Calculated properties

Calculations on ZnCa2AsN [P21/m, monoclinic] with HSE06 yield a computed smallest direct gap of 1.65 eV and a computed band gap including spin-orbit coupling of 1.45 eV.
Calculations on OsGd6O12 [R-3, rhombohedral] with HSE06 yield a computed smallest direct gap of 1.39 eV.
Calculations on Mg12Ba2Ge7 [P-3, trigonal] with HSE06 yield a computed smallest direct gap of 0.66 eV and a computed band gap including spin-orbit coupling of 0.37 eV.
With HSE06, we obtain for Fr2PtF6 [P-3m1] a computed smallest direct gap of 4.97 eV, a computed band gap including spin-orbit coupling of 4.70 eV and a computed direct band gap with SOC of 4.73 eV.
With HSE06, we obtain for AmLaLiSbO6 [P-1, triclinic] a computed smallest direct gap of 3.19 eV.
Calculations on AmKSiSe4 [P21, monoclinic] with r2SCAN+rVV10 yield a computed smallest direct gap of 0.26 eV and a computed band gap including spin-orbit coupling of 0.19 eV.
Calculations on FrSeO2Cl [P21/m, monoclinic] with HSE06 yield a computed smallest direct gap of 3.17 eV, a computed band gap including spin-orbit coupling of 3.11 eV and a computed direct band gap with SOC of 3.16 eV.
Calculations on Cs5AgF6 [C2/m] with HSE06 yield a computed smallest direct gap of 4.97 eV and a computed band gap including spin-orbit coupling of 4.91 eV.
Calculations on C6H18F4GeP2 [P21/c] with r2SCAN+rVV10 yield a computed smallest direct gap of 6.02 eV.
Calculations on ReLiNaF6 [P-31c, trigonal] with r2SCAN yield a computed smallest direct gap of 4.57 eV and a computed band gap including spin-orbit coupling of 2.32 eV.
Calculations on CaMg2MnH8 [P-3m1] with HSE06 yield a computed smallest direct gap of 2.79 eV.
Calculations on ErRbGeBr6 [P312, trigonal] with HSE06 (remark: 4f levels left out) yield a computed smallest direct gap of 4.38 eV.